Computed values

hexagonal W2TiMoTe8 (No. 187); DFT-r2SCAN; electronic DOS in a window of about ±0.4 eV centered on the Fermi energy 0.230 states/eV per atom
monoclinic Zn2Ag3 (No. 12); DFT-r2SCAN; theoretical density 9.482 g/cm^3; average nearest-neighbor distance 2.712 Å; lattice parameter a 8.437 Å; lattice parameter b 4.131 Å; unit-cell parameter c 5.903 Å; lattice parameter β (conventional cell) 129.3 °
Zr3O (P6322), Ni substituting for Zr, 1 in 18; DFT-r2SCAN; lattice parameter a 5.653 Å; unit-cell parameter c 5.159 Å; mean distance between the dopant and its 2 nearest neighbours 2.582 Å; change in average atomic volume -0.908 %
La3MnAlS7 (P63), Y substituting for La, 1 in 6; DFT-HSE06 (remark: not the ground state); calculated maximum bandgap in the neighbourhood of the Fermi energy 2.684 eV; calculated occupied-unoccupied gap 2.684 eV; net μ_spin per cell 10 Bohr magnetons; maximum local spin moment 4.490 Bohr magnetons
(1 1 0) cubic LaPt surface (No. 225), 16.8 Å thick layer; DFT-HSE06; workfunction 3.10 eV
SrHfO3 (Cmcm), Ir substituting for Sr (4-fold site), 1 in 8; DFT (LDA); net μ_spin per cell 2.998 Bohr magnetons; maximum local spin moment 2.171 Bohr magnetons
tetragonal ordered Cd0.625Hg0.375Te (No. 81), Zn(Cd) center (site 2 of 4), 1 of 10 replaced; DFT-PBEsol; calculated occupied-unoccupied gap 0.105 eV
monoclinic HPbOI (No. 12), F(i)^0 center, 32-atom supercell, referenced to the pure elements; PET-MAD-S 1.6 (machine-learned potential) (remark: doubtful: it includes the strain energy of another functional's geometry); E_form -1.17 eV
tetragonal NiAl5 (No. 140), Si(Al) center (10-fold site), 1 of 40 replaced; DFT-HSE06; electronic DOS in a window of about ±0.4 eV centered on the Fermi energy 0.234 states/eV per atom
(1 0 0) tetragonal UBi2 surface (No. 129), 11.0 Å thick layer; DFT-PBEsol (remark: not the ground state); workfunction 3.93 eV
(1 0 0) orthorhombic BiMnO3 surface (No. 62), 5.6 Å thick layer; HISS (remark: doubtful: this k-mesh is coarse for a metal); ionisation energy 6.29 eV
(0 1 0) orthorhombic CsNa2H2F surface (No. 71), 9.2 Å thick layer; HISS+SOC; ionisation energy 4.87 eV